Computed values

HSE06 on r2SCAN geometries gives an O atom (bonded to 2 In and 2 Ga; to 2 In and 1 Ga without the defect; 2.99 Å from the defect) at an O vacancy holding one H (charge -1; as H on metal; the missing O was bonded to 2 In and 2 Zn; nearest metals In at 1.7 Å, Zn at 1.9 Å, In at 2.1 Å, Zn at 2.4 Å and Ga at 3.4 Å) in a-InGaZnO$_4$ obtained at a quenching rate of 3 K ps⁻¹ (remark: such values missed their lab check; a learned potential made the glass; it may ionize in a larger cell; metals trap two of the electrons, and in HSE06 such forms are almost never as stable as charge +1) a ¹⁷O quadrupolar coupling constant C_Q of -3.69 MHz. LAK on r2SCAN geometries predicts that an O atom (bonded to 2 Ga and 1 Zn at 1.80 to 1.94 Å) in amorphous gallium zinc oxide with an atomic Ga:Zn ratio of 1:1 (quenched, defect-free, sample ID 8) (remark: such values missed their lab check; a learned potential made the glass) has a ¹⁷O quadrupolar coupling constant C_Q of 4.80 MHz. HSE06 on r2SCAN geometries predicts that an O atom (bonded to 1 In and 3 Zn; 3.29 Å from the defect) at an O vacancy (charge 0; the missing O was bonded to 1 In and 2 Zn; nearest metals Zn at 1.6 Å, Zn at 1.7 Å, In at 1.8 Å, Zn at 2.8 Å and In at 3.0 Å) in amorphous In-Ga-Zn oxide (In:Ga:Zn = 1:1:4) (remark: such values missed their lab check; a learned potential made the glass) has a ¹⁷O quadrupolar coupling constant C_Q of -1.31 MHz. HSE06 on r2SCAN geometries predicts that an O atom (bonded to 3 In and 1 Zn; 3.72 Å from the defect) at interstitial H (charge +1; as a hydroxyl; nearest metals Zn at 2.4 Å, In at 2.5 Å, Zn at 2.5 Å, In at 2.9 Å and Zn at 3.1 Å) in amorphous indium zinc oxide with an atomic In:Zn ratio of 2:1 (remark: such values missed their lab check; a learned potential made the glass) has a ¹⁷O quadrupolar coupling constant C_Q of -1.98 MHz. r²SCAN gives an O atom (bonded to 1 In, 1 Ga and 1 Zn; 2.97 Å from the defect) at an O vacancy holding one H (charge +1; as H on metal; the missing O was bonded to 2 In and 2 Zn; nearest metals Zn at 2.0 Å, In at 2.3 Å, In at 2.3 Å, Zn at 3.0 Å and Zn at 3.1 Å) in amorphous In-Ga-Zn oxide (In:Ga:Zn = 2:1:3) (remark: such values missed their lab check; a learned potential made the glass) a ¹⁷O quadrupolar coupling constant C_Q of 5.18 MHz and an asymmetry parameter η of the electric field gradient tensor of 0.45. LAK on r2SCAN geometries gives an O atom (bonded to 1 In and 3 Zn at 1.96 to 2.10 Å) in amorphous phase of In-Ga-Zn-O with 2:1:2 cation stoichiometry (quenched, defect-free, sample ID 6) (remark: such values missed their lab check; a learned potential made the glass) a ¹⁷O quadrupolar coupling constant C_Q of 2.61 MHz. r2SCAN with semicore states gives an O atom (bonded to 1 Ga and 2 Zn at 1.85 to 1.94 Å) in amorphous gallium zinc oxide with an atomic Ga:Zn ratio of 2:1 (quenched, defect-free, sample ID 8) (remark: such values missed their lab check; a learned potential made the glass) a ¹⁷O quadrupolar coupling constant C_Q of 4.92 MHz. LAK on r2SCAN geometries predicts that an O atom (bonded to 3 Ga; 3.68 Å from the defect) at an O vacancy (charge +2; the missing O was bonded to 3 Ga; nearest metals Ga at 1.9 Å, Ga at 2.2 Å, Ga at 2.6 Å, In at 2.8 Å and Ga at 3.1 Å) in amorphous indium gallium oxide with an atomic In:Ga ratio of 1:2 (remark: such values missed their lab check; a learned potential made the glass; includes a lasting rearrangement of the glass) has a ¹⁷O quadrupolar coupling constant C_Q of 3.68 MHz. r²SCAN predicts that an O atom (bonded to 3 In; 3.05 Å from the defect) at an O vacancy holding one H (charge +1; as H on metal; the missing O was bonded to 3 In and 1 Ga; nearest metals Ga at 1.9 Å, In at 2.3 Å, In at 2.5 Å, In at 2.8 Å and In at 3.5 Å) in amorphous phase of In-Ga-Zn-O with 10:1:1 cation stoichiometry (remark: such values missed their lab check; a learned potential made the glass) has a ¹⁷O quadrupolar coupling constant C_Q of 6.14 MHz and an asymmetry parameter η of the electric field gradient tensor of 0.30. r²SCAN gives an O atom (bonded to 3 In and 1 Ga; 3.13 Å from the defect) at an O vacancy holding one H (charge -1; as H on metal; the missing O was bonded to 2 In and 2 Zn; nearest metals Zn at 1.7 Å, Zn at 1.9 Å, In at 2.4 Å, Zn at 2.5 Å and Ga at 3.2 Å) in amorphous In-Ga-Zn oxide (In:Ga:Zn = 3:1:1) (remark: such values missed their lab check; a learned potential made the glass; it may ionize in a larger cell; metals trap two of the electrons, and in HSE06 such forms are almost never as stable as charge +1; includes a lasting rearrangement of the glass; the sign means little, as η is near 1) a ¹⁷O quadrupolar coupling constant C_Q of 2.74 MHz and an asymmetry parameter η of the electric field gradient tensor of 0.98. LAK on r2SCAN geometries predicts that an O atom (bonded to 3 Ga; 2.64 Å from the defect) at an O vacancy holding one H (charge +1; as H on metal; the missing O was bonded to 1 In and 2 Ga; nearest metals Ga at 1.6 Å, In at 2.1 Å, Ga at 2.1 Å, In at 3.5 Å and Ga at 3.7 Å) in amorphous indium gallium oxide with an atomic In:Ga ratio of 1:1 (remark: such values missed their lab check; a learned potential made the glass; the sign means little, as η is near 1) has a ¹⁷O quadrupolar coupling constant C_Q of -4.69 MHz. HSE06 on r2SCAN geometries gives an O atom (bonded to 2 Ga and 1 Zn; 3.48 Å from the defect) at an O vacancy (charge 0; the missing O was bonded to 3 Ga and 1 Zn; nearest metals Ga at 1.6 Å, Ga at 1.8 Å, Ga at 2.1 Å, Zn at 2.7 Å and Ga at 3.5 Å) in amorphous gallium zinc oxide with an atomic Ga:Zn ratio of 5:1 (remark: such values missed their lab check; a learned potential made the glass) a ¹⁷O quadrupolar coupling constant C_Q of 6.39 MHz. HSE06 on r2SCAN geometries gives an O atom (bonded to 4 Zn; 3.07 Å from the defect) at two interstitial H from a split H2 (charge 0; as one H on metal and a hydroxyl; the metals nearest to either H are Zn at 1.6 Å, Zn at 1.7 Å, Zn at 2.5 Å, Zn at 2.5 Å and In at 2.7 Å) in amorphous indium zinc oxide with an atomic In:Zn ratio of 1:3 (remark: such values missed their lab check; a learned potential made the glass; includes a lasting rearrangement of the glass) a ¹⁷O quadrupolar coupling constant C_Q of -1.51 MHz. r2SCAN with semicore states predicts that an O atom (bonded to 2 In, 1 Ga and 1 Zn at 1.84 to 2.20 Å) in amorphous phase of In-Ga-Zn-O with 3:2:1 cation stoichiometry (quenched, defect-free, sample ID 5) (remark: such values missed their lab check; a learned potential made the glass) has a ¹⁷O quadrupolar coupling constant C_Q of 2.32 MHz. r²SCAN gives an O atom (bonded to 3 Ga; 2.55 Å from the defect) at interstitial H (charge -1; as H on metal; nearest metals Ga at 1.6 Å, Ga at 1.9 Å, Ga at 2.9 Å, Ga at 3.0 Å and Ga at 3.4 Å) in amorphous Ga$_2$O$_3$ (remark: such values missed their lab check; a learned potential made the glass; usually not the lowest form at this charge; includes a lasting rearrangement of the glass) a ¹⁷O quadrupolar coupling constant C_Q of 5.61 MHz and an asymmetry parameter η of the electric field gradient tensor of 0.55. r2SCAN with semicore states gives an O atom (bonded to 3 In at 2.07 to 2.14 Å) (the higher in coupling of 2 such) in amorphous In-Ga oxide (In:Ga = 3:1) (defect-free, quenched sample 5) (remark: such values missed their lab check; a learned potential made the glass) a ¹⁷O quadrupolar coupling constant C_Q of 6.16 MHz. HSE06 on r2SCAN geometries gives an O atom (of a hydroxyl; neighbours In at 2.22 Å (which has 5 O), Ga at 2.22 Å (6 O), In at 2.43 Å (6 O); H at 0.971 Å; 0.97 Å from the defect) at interstitial H (charge +1; as a hydroxyl; nearest metals In at 2.6 Å, Ga at 2.6 Å, In at 2.7 Å, In at 2.8 Å and In at 3.5 Å) in amorphous indium gallium oxide with an atomic In:Ga ratio of 2:1 (remark: such values missed their lab check; a learned potential made the glass) a ¹⁷O quadrupolar coupling constant C_Q of -6.21 MHz and an asymmetry parameter η of the electric field gradient tensor of 0.55. r²SCAN predicts that an O atom (neighbours Zn at 1.88 Å (which has 4 O), Zn at 2.04 Å (4 O), In at 2.24 Å (6 O), In at 2.30 Å (5 O); 2.37 Å from the defect) at interstitial H (charge -1; as H on metal; nearest metals Zn at 1.6 Å, In at 1.8 Å, Zn at 2.4 Å, Zn at 2.9 Å and Zn at 3.1 Å) in amorphous indium zinc oxide with an atomic In:Zn ratio of 1:2 (remark: such values missed their lab check; a learned potential made the glass; usually not the lowest form at this charge) has a ¹⁷O quadrupolar coupling constant C_Q of 3.51 MHz and an asymmetry parameter η of the electric field gradient tensor of 0.51. LAK on r2SCAN geometries predicts that an O atom (bonded to 4 In; 3.61 Å from the defect) at interstitial H (charge -1; as a hydroxyl; nearest metals In at 2.4 Å, In at 2.7 Å, In at 2.8 Å, In at 2.8 Å and Zn at 3.2 Å) in amorphous In-Zn oxide (In:Zn = 5:1) (remark: such values missed their lab check; a learned potential made the glass; it may ionize in a larger cell; metals trap two of the electrons, and in HSE06 such forms are almost never as stable as charge +1; includes a lasting rearrangement of the glass) has a ¹⁷O quadrupolar coupling constant C_Q of -3.35 MHz. LAK on r2SCAN geometries predicts that an O atom (bonded to 3 Ga at 1.80 to 2.01 Å) in amorphous indium gallium oxide with an atomic In:Ga ratio of 1:5 (quenched, defect-free, sample ID 5) (remark: such values missed their lab check; a learned potential made the glass) has a ¹⁷O quadrupolar coupling constant C_Q of 5.09 MHz. HSE06 on r2SCAN geometries gives an O atom (bonded to 1 In and 3 Zn; 2.81 Å from the defect) at an O vacancy with one H 4.1 Å away (charge -1; as H on metal; the missing O was bonded to 2 In and 2 Zn; the metals nearest to the vacant site are Zn at 1.6 Å, In at 1.8 Å, In at 2.5 Å, In at 3.1 Å and Zn at 3.3 Å) in amorphous In-Zn oxide (In:Zn = 1:1) (remark: such values missed their lab check; a learned potential made the glass; metals trap two of the electrons, and in HSE06 such forms are almost never as stable as charge +1) a ¹⁷O quadrupolar coupling constant C_Q of 2.16 MHz. HSE06 on r2SCAN geometries gives an O atom (bonded to 3 In; 3.34 Å from the defect) at interstitial H (charge -1; as a hydroxyl; nearest metals In at 2.4 Å, In at 2.6 Å, In at 2.6 Å, In at 2.9 Å and In at 2.9 Å) in amorphous In$_2$O$_3$ (remark: such values missed their lab check; a learned potential made the glass; it may ionize in a larger cell; metals trap two of the electrons, and in HSE06 such forms are almost never as stable as charge +1; includes a lasting rearrangement of the glass) a ¹⁷O quadrupolar coupling constant C_Q of 4.48 MHz. r2SCAN with semicore states predicts that an O atom (bonded to 2 In and 2 Zn at 1.97 to 2.16 Å) in amorphous phase of In-Ga-Zn-O with 5:1:3 cation stoichiometry (quenched, defect-free, sample ID 5) (remark: such values missed their lab check; a learned potential made the glass) has a ¹⁷O quadrupolar coupling constant C_Q of -1.68 MHz. LAK on r2SCAN geometries predicts that an O atom (bonded to 3 Ga; 2.88 Å from the defect) at an O vacancy holding one H (charge +1; as H on metal; the missing O was bonded to 3 Ga; nearest metals Ga at 1.7 Å, Ga at 1.9 Å, Ga at 2.4 Å, Ga at 3.6 Å and Ga at 3.8 Å) in amorphous phase of In-Ga-Zn-O with 1:4:1 cation stoichiometry (remark: such values missed their lab check; a learned potential made the glass) has a ¹⁷O quadrupolar coupling constant C_Q of 4.68 MHz. r²SCAN gives an O atom (bonded to 1 Ga and 3 Zn; 2.83 Å from the defect) at an O vacancy holding one H (charge -1; as H on metal; the missing O was bonded to 1 Ga and 2 Zn; nearest metals Zn at 1.4 Å, Ga at 1.6 Å, Zn at 2.3 Å, Zn at 3.2 Å and Zn at 3.3 Å) in amorphous Ga-Zn oxide (Ga:Zn = 1:2) (remark: such values missed their lab check; a learned potential made the glass; metals trap two of the electrons, and in HSE06 such forms are almost never as stable as charge +1) a ¹⁷O quadrupolar coupling constant C_Q of -2.55 MHz and an asymmetry parameter η of the electric field gradient tensor of 0.63. r2SCAN with semicore states predicts that an O atom (bonded to 1 In, 1 Ga and 1 Zn at 1.85 to 2.14 Å) in amorphous phase of In-Ga-Zn-O with 5:1:6 cation stoichiometry (quenched, defect-free, sample ID 7) (remark: such values missed their lab check; a learned potential made the glass) has a ¹⁷O quadrupolar coupling constant C_Q of 4.42 MHz. LAK on r2SCAN geometries gives an O atom (bonded to 4 Zn; 1.67 Å from the defect) at interstitial H (charge +1; as a hydroxyl; nearest metals Zn at 2.3 Å, Zn at 2.4 Å, Zn at 2.5 Å, Zn at 2.5 Å and Zn at 2.8 Å) in amorphous indium zinc oxide with an atomic In:Zn ratio of 1:5 (remark: such values missed their lab check; a learned potential made the glass) a ¹⁷O quadrupolar coupling constant C_Q of 2.81 MHz.